First-principles data

r2SCAN+D3(BJ) run on lithium niobate-type zinc metagermanate, Rh_Ge center, 12.5% Rh substitution finished: net spin magnetic moment per cell = 1 μ_B, largest local spin magnetic moment μ_spin = 0.543 μ_B
HSEsol run on IrCo6Pt (space group #187), neutral Pt_Co center (site 1 of 2), 24-atom simulation cell finished: electronic density of states near the Fermi level (within about 0.4 eV) = 0.308 states/eV per atom, spin polarization near EF = -36.87 %, largest local spin magnetic moment μ_spin = 2.251 μ_B